DFT results

crystal & space group & method & remark & mixing energy relative to MoS$_{2}$ and MoTe$_{2}$ in the R3m structure [meV/atom] \\
\hline
Mo$_{4}$TeS$_{7}$ & R3m, #160 & vdW-DF-cx & doubtful: it includes the strain energy of another functional's geometry & 12.24 \\